glassy SiO<sub>2</sub>–K<sub>2</sub>O–GeO<sub>2</sub> (74.3 mol% SiO<sub>2</sub>, 14.3 mol% K<sub>2</sub>O, 11.4 mol% GeO<sub>2</sub>) was studied in r²SCAN with HSE06's shift (remark: a learned potential made the glass), where its calculated optical band gap E<sub>g</sub> from the Tauc plot equals 5.79 eV and its refractive index n at λ = 633 nm equals 1.496.